First-principles data

1. Ti₅Mg₄GeO₁₆ (Cm), (001) surface: r2SCAN meta-GGA (remark: may be polar) surface energy 1.14 J/m^2
2. HgZn3S4 (P-43m), (100) surface: r2SCAN+rVV10 surface energy 0.81 J/m^2
3. Mo₃V₂TiB₄ (Amm2), (102) surface: r2SCAN meta-GGA surface energy 3.53 J/m^2
4. LuRh (Pm-3m), (111) surface: r2SCAN meta-GGA surface energy 1.78 J/m^2
5. RhRu₂YB₂ (Cmmm), (041) surface: r2SCAN meta-GGA surface energy 2.17 J/m^2
6. Cu₂Pd₃Sr (P6/mmm), (101̄1) surface: r2SCAN+rVV10 surface energy 1.68 J/m^2
7. SnAl₂Te (I4̄2d), (001) surface: r2SCAN meta-GGA surface energy 0.68 J/m^2
8. BaAgScTe3 (Cmcm), (001) surface: r2SCAN meta-GGA surface energy 0.43 J/m^2
9. ThCu4Zn2 (I4/mmm), (101) surface: r2SCAN meta-GGA surface energy 1.59 J/m^2
10. Zr₂N (P3̄m1), (011̄3) surface: r2SCAN meta-GGA surface energy 1.98 J/m^2
11. Ga₃ZnTh₂ (Fmmm), (101) surface: r2SCAN+rVV10 surface energy 1.77 J/m^2
12. CoHfGe (Pnma), (210) surface: r2SCAN meta-GGA surface energy 1.96 J/m^2
13. NbSn₄Hg₃Ag₈Se₁₆ (P1), (011) surface: r2SCAN+rVV10 surface energy 0.29 J/m^2
14. HfTeO5 (C2/c), (001) surface: r2SCAN meta-GGA surface energy 1.21 J/m^2
15. Mn₃GeC (Pm3̄m), (100) surface: r2SCAN meta-GGA surface energy 1.30 J/m^2
16. Ta3Cr3N (Fd-3m), (110) surface: r2SCAN meta-GGA surface energy 2.83 J/m^2
17. AlHg₂CuSe₄ (I4̄), (102) surface, alternative termination: r2SCAN+rVV10 (remark: may be polar) surface energy 0.57 J/m^2
18. Pt₅La₃ (P6̄2m), (213̄1) surface: r2SCAN meta-GGA surface energy 1.15 J/m^2
19. Ta₂HfGeC₂ (P6₃/mmc), (101̄0) surface: r2SCAN meta-GGA surface energy 1.96 J/m^2
20. Sc4Sn3 (I-43d), (310) surface: GGA-PBEsol surface energy 1.29 J/m^2
21. CdSbP (Pna2₁), (110) surface: r2SCAN+rVV10 surface energy 0.49 J/m^2
22. Cr₅B₃ (I4/mcm), (211) surface, non-spin-polarized: r2SCAN meta-GGA surface energy 3.84 J/m^2
23. LiGaS₂ (lithium thiogallate) (Pna2₁), (010) surface: r2SCAN meta-GGA surface energy 0.53 J/m^2
24. Zr₄BN (Imma), (101) surface: r2SCAN meta-GGA surface energy 1.93 J/m^2
25. vysotskite (PdS) (P42/m), (111) surface: r2SCAN meta-GGA surface energy 0.97 J/m^2
26. NaNi2O4 (P2/m), (001) surface: r2SCAN+U (remark: may be polar) surface energy 1.28 J/m^2
27. CdAg₂GeTe₃Se (Cm), (001) surface: r2SCAN meta-GGA (remark: may be polar) surface energy 0.65 J/m^2
28. AlMoGe (F222), (111) surface: r2SCAN meta-GGA surface energy 1.89 J/m^2
29. Heusler InTiCu₂, (110) surface: r2SCAN meta-GGA surface energy 1.54 J/m^2
30. Ge₃Te₄ (R3̄m), (011̄8) surface: r2SCAN meta-GGA surface energy 0.16 J/m^2
31. Be₂CdSe₃ (Fdd2), (132) surface: r2SCAN meta-GGA surface energy 0.42 J/m^2
32. Y2InN (P63/mmc), (10-11) surface: r2SCAN meta-GGA surface energy 1.11 J/m^2